PBEsol run on NbVAl6 (#123), neutral aluminum vacancy (next to 8 Al, 2 Nb and 2 V), supercell size: 32 atoms, reference: pure elements finished: formation energy = 2.64 eV
r2SCAN run on Mg3Y2Au4(10-10) (#164), 16.4-Å-thick slab (remark: doubtful: the cells may differ in a second way, such as a distortion that only some of them made, so their differences needn't come from the stated change) finished: surface energy = 1.03 J/m²